DFT results

crystal; system; method; remark; infrared intensity per cell for polarization perpendicular to the surface [km/mol]
H/Si(001)-(2×1) (fully covered apart from the reacting sites); "band of the bend of CH bonded to C and Si (the 3rd highest in wavenumber of 3 such; one mode per cell) at the reacting site after the step C2H2(g) → C2H2* (at the two atoms of one dimer (bare Si and bare Si)), computational cell 2.4 nm² in area"; DFT (PBEsol); "not checked against measurements; the product may have lower forms"; 0.2
amorphous SiO2 with 4.1 OH per nm²; "band of the Si-O stretch of OH bonded to Si (mixed with the bend of OH bonded to Si; motion of the slab's own bonds; one mode per cell) at the reacting site after the step O-H* + SiCl4 → O-SiCl3* + HCl, 1.5 nm² cell"; rev-vdW-DF2; "not checked against measurements; one small patch, and a learned potential made the glass; the product may have lower forms"; 53
NH₂/NH-terminated β-Si₃N₄(0001) (6.0 NH₂ nm⁻², 6.0 NH nm⁻²); band of the less bonded N-H stretch of hydrogen-bonded NH2 bonded to Si (one mode per cell) at the reacting site after the step N-H* + Hf(NMe2)4 → N-Hf(NMe2)3* + HNMe2, computational cell 1.5 nm² in area; rev-vdW-DF2; "not checked against measurements; the product may have lower forms"; 16
hydroxylated m-HfO₂(1̄11) with 2.3 terminal and 2.3 bridging OH groups per nm²; band of the symmetric C-H stretch of CH2 bonded to C and Zn (one mode per cell) at the reacting site after the step O-H* + ZnEt2 → O-ZnEt* + C2H6, computational cell 1.3 nm² in area; DFT (PBEsol); "not checked against measurements; the product may have lower forms"; 6.2